First-principles data

## ordered Ga₀.₅Al₀.₅Te (space group P-6m2)
r2SCAN+rVV10 results
average on-site IFC (Ga): 132 N/m
average on-site IFC (Al): 132 N/m
average on-site IFC (Te): 111 N/m

## ClHoO₃Se (space group Pnma)
DFT (r2SCAN) results
lattice vibrational free energy at 50 K: 56 meV/atom
lattice vibrational free energy at 100 K: 53 meV/atom
lattice vibrational free energy at 200 K: 38 meV/atom
lattice vibrational free energy at 298 K: 15 meV/atom
lattice vibrational free energy at 600 K: -95 meV/atom
lattice vibrational free energy at 1000 K: -296 meV/atom